DFT results

Within r2SCAN with spin–orbit coupling, FeCu2Al3 [P4/mmm, No. 123] is found to have a magnetocrystalline anisotropy constant of 0.077 MJ/m³ and an E_MAE of 0.036 meV per magnetic atom.

Within r²SCAN, TiRhPtSn [I-4m2, No. 119] is found to have a stiffness constant D in the magnon dispersion E = Dq² of 647 meV Å² and an exchange stiffness of 3.6 pJ/m.

Antisite As on the O sublattice in Sr4SbAsO [I4mm, No. 107] was studied in r2SCAN+rVV10 with HSE06 band edges, where its (0/-) acceptor level below the conduction band equals 0.25 eV.

La3AlO [Cmcm] was studied in r2SCAN+rVV10, where its plasma energy equals 2.25 eV, its v_F,rms equals 2.93 ×10⁵ m/s, its ρλ equals 30.3 ×10⁻¹⁶ Ω m², its minimum plasma energy ħω_p equals 1.24 eV, its max. plasma freq. equals 3.14 eV and its best-axis ρλ equals 17.0 ×10⁻¹⁶ Ω m².